Simulation summary

6H-PuAl3 by r²SCAN → formation energy per atom -0.38 eV atom⁻¹; vs measured: formation enthalpy = -35.4 kcal/mol (298 K)
glycine silver nitrate (C2H5AgN2O5) (#4) by r2SCAN+rVV10 → formation energy per atom -0.55 eV atom⁻¹
MnIr7 (#225) by r²SCAN → formation energy per atom -0.14 eV atom⁻¹
BaRh3As2 (#12) by r²SCAN → formation energy per atom -0.75 eV atom⁻¹